DFT results

At the DFT-r2SCAN level, Mn₄Rh₃Ga₂ in P1̄ shows a bulk modulus of 136 GPa.
At the DFT-r2SCAN level, a (110)-oriented Zr₂Ni₃Si₄ surface in Cmce (spin-restricted) shows a work function of 4.4 eV.